First-principles data

1. ZrSn$_{2}$S$_{5}$Se in P3m1, Se-site P (P$_{Se}$), 1 out of 4: PBE0 calculated energy separation between the highest filled and lowest empty states 0.000 eV
2. Sn4S3Se4Te in P3m1, As substituting for S (site 2 of 3), 11.1% As: r2SCAN+D3(BJ) unit-cell parameter a 3.814 Å, cell parameter along the c axis 24.35 Å, mean dopant–neighbour distance over the 3 closest atoms 2.699 Å, lattice volume change on a per-atom basis -0.645 %
3. akimotoite (MgSiO$_{3}$) in R-3, (0001) surface, 4.6 Å thin film: DFT-PBEsol EA 1.19 eV
4. ordered Cd$_{0.4}$Hg$_{0.6}$Se$_{0.2}$Te$_{0.8}$ (100) surface in Imm2, 4.6 Å thin film: DFT-PBEsol ionization energy 5.21 eV